| Compound | Space group | System | Functional | Remark | Result |
|---|---|---|---|---|---|
| ZnInGaO4 | R3m | interstitial Li, ordered model, charge +1, no free-carrier scattering, 1e20 defects/cm³ | HSE06 (partly with r2SCAN force constants) + T-matrix and Boltzmann transport | the same calculation in r2SCAN missed its lab check on dopants that give free carriers; the defect's scattering is probably a little low; the real, disordered material conducts heat much less well | average phonon-defect scattering rate at 0.5 THz due to force-constant changes only 0.011 ns⁻¹; average phonon-defect scattering rate at 1 THz due to force-constant changes only 0.18 ns⁻¹; average phonon-defect scattering rate at 1.5 THz due to force-constant changes only 1.0 ns⁻¹; average phonon-defect scattering rate at 2 THz due to force-constant changes only 3.4 ns⁻¹; average phonon-defect scattering rate at 3 THz due to force-constant changes only 41 ns⁻¹; average phonon-defect scattering rate at 4 THz due to force-constant changes only 55 ns⁻¹ |
| 4H-silicon carbide | - | substitutional phosphorus impurity at the carbon site, 4H phase, carbon k position, q = +1, 1×10²⁶ defects/m³, no scattering by free electrons or holes | HSE06 (partly with r2SCAN force constants) + T-matrix and Boltzmann transport | the same calculation in r2SCAN missed its lab check on dopants that give free carriers; the defect's scattering is probably a little low | average phonon-defect scattering rate at 2 THz due to force-constant changes only 0.025 ns⁻¹; average phonon-defect scattering rate at 3 THz due to force-constant changes only 0.14 ns⁻¹; average phonon-defect scattering rate at 4 THz due to force-constant changes only 0.53 ns⁻¹; average phonon-defect scattering rate at 6 THz due to force-constant changes only 4.1 ns⁻¹; average phonon-defect scattering rate at 8 THz due to force-constant changes only 63 ns⁻¹; average phonon-defect scattering rate at 12 THz due to force-constant changes only 57 ns⁻¹ |
| gallium(III) nitride (GaN) | - | substitutional potassium impurity at the gallium site, 1E20 defects/cc, defect charge -2, free-carrier scattering off | HSE06 (partly with r2SCAN force constants) + T-matrix and Boltzmann transport | the same calculation in r2SCAN missed its lab check on dopants that give free carriers; the defect's scattering is probably a little low | average phonon-defect scattering rate at 1 THz due to force-constant changes only 0.32 ns⁻¹; average phonon-defect scattering rate at 1.5 THz due to force-constant changes only 2.0 ns⁻¹; average phonon-defect scattering rate at 2 THz due to force-constant changes only 13 ns⁻¹; average phonon-defect scattering rate at 3 THz due to force-constant changes only 190 ns⁻¹; average phonon-defect scattering rate at 4 THz due to force-constant changes only 77 ns⁻¹; average phonon-defect scattering rate at 6 THz due to force-constant changes only 70 ns⁻¹ |
| germanium (Ge) | - | iron interstitial defect, q = +1, S = 3/2, without phonon–carrier scattering, n<sub>def</sub> = 1×10²⁰ cm⁻³ | r2SCAN + T-matrix and Boltzmann transport | this method missed its lab check on dopants that give free carriers; leaves out scattering by the defect's spin or reorientation; rough, as its electronic state depends on the k-points; rough, as an atom is too loosely held to be harmonic | average phonon-defect scattering rate at 0.5 THz due to force-constant changes only 0.060 ns⁻¹; average phonon-defect scattering rate at 1 THz due to force-constant changes only 3.7 ns⁻¹; average phonon-defect scattering rate at 1.5 THz due to force-constant changes only 41 ns⁻¹; average phonon-defect scattering rate at 2 THz due to force-constant changes only 44 ns⁻¹; average phonon-defect scattering rate at 3 THz due to force-constant changes only 29 ns⁻¹; average phonon-defect scattering rate at 4 THz due to force-constant changes only 27 ns⁻¹ |
| aluminum nitride (AlN) | - | substitutional manganese impurity at the aluminum site, q = +2, S = 2/2, without phonon–carrier scattering, n<sub>def</sub> = 1×10²⁰ cm⁻³ | PBEsol (partly with r2SCAN force constants) + T-matrix and Boltzmann transport | the same calculation in r2SCAN missed its lab check on dopants that give free carriers; the defect's scattering is probably a little low; leaves out scattering by the defect's spin or reorientation | average phonon-defect scattering rate at 2 THz due to force-constant changes only 0.18 ns⁻¹; average phonon-defect scattering rate at 3 THz due to force-constant changes only 0.91 ns⁻¹; average phonon-defect scattering rate at 4 THz due to force-constant changes only 2.9 ns⁻¹; average phonon-defect scattering rate at 6 THz due to force-constant changes only 19 ns⁻¹; average phonon-defect scattering rate at 8 THz due to force-constant changes only 59 ns⁻¹; average phonon-defect scattering rate at 12 THz due to force-constant changes only 100 ns⁻¹ |
| zinc blende Ge<sub>0.5</sub>Si<sub>0.5</sub> | - | sodium interstitial defect, modeled as ordered, q = +1 defects at 1E20/cm³, no phonon scattering by electrons or holes | HSE06 (partly with r2SCAN force constants) + T-matrix and Boltzmann transport | the same calculation in r2SCAN missed its lab check on dopants that give free carriers; the real, disordered material conducts heat much less well | average phonon-defect scattering rate at 0.5 THz due to force-constant changes only 0.0026 ns⁻¹; average phonon-defect scattering rate at 1 THz due to force-constant changes only 0.045 ns⁻¹; average phonon-defect scattering rate at 1.5 THz due to force-constant changes only 0.27 ns⁻¹; average phonon-defect scattering rate at 2 THz due to force-constant changes only 1.2 ns⁻¹; average phonon-defect scattering rate at 3 THz due to force-constant changes only 33 ns⁻¹; average phonon-defect scattering rate at 4 THz due to force-constant changes only 78 ns⁻¹ |
| monoclinic gallium(III) oxide | - | substitutional silicon impurity at the gallium site, q = +1 defects at 1x10^20 cm^-3 on fourfold (tetrahedral) Ga sites, ignoring scattering from mobile carriers | HSE06 (partly with r2SCAN force constants) + T-matrix and Boltzmann transport | the same calculation in r2SCAN missed its lab check on dopants that give free carriers; the defect's scattering is probably a little low; the longest shear waves are probably too slow | average phonon-defect scattering rate at 1 THz due to force-constant changes only 0.21 ns⁻¹ |
| zinc(II) oxide (ZnO) | - | substitutional niobium impurity at the zinc site, 1E20 defects/cc, defect charge +3, free-carrier scattering off | HSE06 (partly with r2SCAN force constants) + T-matrix and Boltzmann transport | the same calculation in r2SCAN missed its lab check on dopants that give free carriers; the defect's scattering is probably a little low; the change in the bonds probably reaches beyond the atoms calculated; the longest shear waves are probably too slow | average phonon-defect scattering rate at 0.5 THz due to force-constant changes only 0.21 ns⁻¹; average phonon-defect scattering rate at 1 THz due to force-constant changes only 2.0 ns⁻¹ |
| c-boron phosphide | - | substitutional oxygen impurity at the phosphorus site, neutral charge state, 1 unpaired electron, defect concentration 1 × 10²⁰ cm⁻³ | HSE06 (partly with r2SCAN force constants) + T-matrix and Boltzmann transport | the same calculation in r2SCAN missed its lab check; leaves out scattering by the defect's spin or reorientation; from a small supercell, whose images affect the defect strongly | average phonon-defect scattering rate at 1.5 THz due to force-constant changes only 0.066 ns⁻¹; average phonon-defect scattering rate at 2 THz due to force-constant changes only 0.21 ns⁻¹; average phonon-defect scattering rate at 3 THz due to force-constant changes only 1.2 ns⁻¹; average phonon-defect scattering rate at 4 THz due to force-constant changes only 4.8 ns⁻¹; average phonon-defect scattering rate at 6 THz due to force-constant changes only 53 ns⁻¹; average phonon-defect scattering rate at 8 THz due to force-constant changes only 80 ns⁻¹ |
| gallium(III) arsenide (GaAs) | - | substitutional phosphorus impurity at the gallium site, neutral point defects, number density 1·10²⁰ cm⁻³ | PBEsol (partly with r2SCAN force constants) + T-matrix and Boltzmann transport | the same calculation in r2SCAN missed its lab check; from a small supercell, whose images affect the defect strongly; the force constants are rough | average phonon-defect scattering rate at 0.5 THz due to force-constant changes only 0.70 ns⁻¹; average phonon-defect scattering rate at 1 THz due to force-constant changes only 25 ns⁻¹; average phonon-defect scattering rate at 1.5 THz due to force-constant changes only 220 ns⁻¹; average phonon-defect scattering rate at 2 THz due to force-constant changes only 68 ns⁻¹; average phonon-defect scattering rate at 3 THz due to force-constant changes only 38 ns⁻¹; average phonon-defect scattering rate at 4 THz due to force-constant changes only 38 ns⁻¹ |
| α-aluminum oxide | - | substitutional fluorine impurity at the oxygen site, 1E20 defects/cc, defect charge +1, free-carrier scattering off | PBEsol (partly with r2SCAN force constants) + T-matrix and Boltzmann transport | the same calculation in r2SCAN missed its lab check on dopants that give free carriers; the defect's scattering is probably a little low | average phonon-defect scattering rate at 2 THz due to force-constant changes only 0.16 ns⁻¹; average phonon-defect scattering rate at 3 THz due to force-constant changes only 0.88 ns⁻¹; average phonon-defect scattering rate at 4 THz due to force-constant changes only 3.0 ns⁻¹; average phonon-defect scattering rate at 6 THz due to force-constant changes only 21 ns⁻¹; average phonon-defect scattering rate at 8 THz due to force-constant changes only 44 ns⁻¹; average phonon-defect scattering rate at 12 THz due to force-constant changes only 82 ns⁻¹ |
| silicon (Si) | - | iron interstitial defect, q = +1, S = 3/2, without phonon–carrier scattering, n<sub>def</sub> = 1×10²⁰ cm⁻³ | HSE06 (partly with r2SCAN force constants) + T-matrix and Boltzmann transport | the same calculation in r2SCAN missed its lab check on dopants that give free carriers; leaves out scattering by the defect's spin or reorientation; rough, as its electronic state depends on the k-points | average phonon-defect scattering rate at 1 THz due to force-constant changes only 0.034 ns⁻¹; average phonon-defect scattering rate at 1.5 THz due to force-constant changes only 0.20 ns⁻¹; average phonon-defect scattering rate at 2 THz due to force-constant changes only 0.79 ns⁻¹; average phonon-defect scattering rate at 3 THz due to force-constant changes only 24 ns⁻¹; average phonon-defect scattering rate at 4 THz due to force-constant changes only 68 ns⁻¹; average phonon-defect scattering rate at 6 THz due to force-constant changes only 50 ns⁻¹ |